Mg-Ag-In compound MgAg₂In₃ [P-4m2], spin-orbit: if heavy / isotropic Eliashberg theory in r²SCAN / superconducting temperature by isotropic Eliashberg theory: 0.2 K
Hg2GeSiAs4 [I-4], (211) surface / r²SCAN+rVV10 / surface energy: 0.68 J/m2
rhombohedral Bi₂Se₃ / r²SCAN+rVV10 / formation energy: -0.44 eV/atom; vs observed: formation enthalpy = -140.2 kJ/mol, or -0.2906 eV/atom
Nb₃Te₂ (niobium telluride) [I4/mmm] / optB86b-vdW / volume: 22.4 Å³/atom